{"formula": "Be4(BO4)(PO4)", "sg": "I-4", "xc": "DFT (r2SCAN)", "formation enthalpy [eV/atom]": -2.67}